First-principles data

According to r²SCAN+rVV10, SrMgAg [Fmmm] has an average DOS within approximately ±0.4 eV of the Fermi level of 0.571 states/eV per atom. At the HSE12s level, the Se<sub>Te</sub> defect (next to 1 Sn, 1 Ti and 1 Zr) in Zr<sub>2</sub>TiSnTe<sub>8</sub> [P2/m] (site fraction 1/16) shows an average DOS within approximately ±0.4 eV of the Fermi level of 0.312 states/eV per atom. At the SCAN+rVV10 level, Co<sub>6</sub>HfZr<sub>2</sub>Si<sub>6</sub> [I4/mmm] shows an average DOS within approximately ±0.4 eV of the Fermi level of 0.464 states/eV per atom. According to DFT-PBEsol, the In<sub>Ti</sub> defect in NiAs-type titanium monosulfide (site fraction 1/18) has an average DOS within approximately ±0.4 eV of the Fermi level of 0.577 states/eV per atom. According to DFT-r2SCAN, the In<sub>Pd</sub> defect (site 1 of 3) in ordered LaPd<sub>2</sub>Ge<sub>1.5</sub>Si<sub>0.5</sub> [P-4m2] (site fraction 1/16) has an average DOS within approximately ±0.4 eV of the Fermi level of 0.441 states/eV per atom. According to AM05, HfTaSi [P4/mbm] has an average DOS within approximately ±0.4 eV of the Fermi level of 0.504 states/eV per atom. According to HSE12, the neutral Sb<sub>Pd</sub> defect (11-fold site) in BaPd<sub>6</sub>Sb<sub>4</sub> [P-6m2] (cell size N<sub>atoms</sub> = 33) has an average DOS within approximately ±0.4 eV of the Fermi level of 0.311 states/eV per atom. According to HSEsol, Hf<sub>4</sub>Co<sub>2</sub>SnSb [P-1] has an average DOS within approximately ±0.4 eV of the Fermi level of 0.484 states/eV per atom. According to SCAN, La4Pt4MgIn [P4/m] has an average DOS within approximately ±0.4 eV of the Fermi level of 0.633 states/eV per atom. According to MS-B86bl, a neutral Te vacancy in LaYSbTe [R3m] (28-atom cell) has an average DOS within approximately ±0.4 eV of the Fermi level of 0.456 states/eV per atom. At the DFT-r2SCAN level, the neutral V<sub>Rh</sub> defect in FeIr<sub>2</sub>Rh [Pmm2] (cell size N<sub>atoms</sub> = 32) (remark: not the ground state) shows an average DOS within approximately ±0.4 eV of the Fermi level of 0.970 states/eV per atom, a spin polarization P close to the Fermi level of -1.84 %, a net magnetic moment of the simulation cell (spin only) of 27.1 μ_B and a max. atomic spin moment m<sub>s</sub> of 3.269 μ_B. At the DFT-r2SCAN level, the Hg<sub>Zn</sub> defect in Zr<sub>5</sub>ZnSn<sub>3</sub> [P6<sub>3</sub>/mcm] (site fraction 1/4) shows an average DOS within approximately ±0.4 eV of the Fermi level of 0.694 states/eV per atom. At the DFT-r2SCAN level, CaNi<sub>2</sub>In<sub>2</sub> [I4/mmm] shows an average DOS within approximately ±0.4 eV of the Fermi level of 0.610 states/eV per atom. At the DFT-r2SCAN level, Mo<sub>2</sub>W<sub>2</sub>Cr<sub>9</sub> [R3m] shows an average DOS within approximately ±0.4 eV of the Fermi level of 1.063 states/eV per atom and an energy relative to the composition-weighted average of W<sub>4</sub>Cr<sub>9</sub> and Mo<sub>4</sub>Cr<sub>9</sub> in their R-3m forms of 0.145 meV/atom. At the r²SCAN+D3(BJ) level, a neutral Sr vacancy in SrZrPd2 [P4/mmm] (32-atom cell) shows an average DOS within approximately ±0.4 eV of the Fermi level of 0.576 states/eV per atom. According to optB88-vdW, NbNiSn [P6<sub>3</sub>/mmc] has an average DOS within approximately ±0.4 eV of the Fermi level of 0.892 states/eV per atom.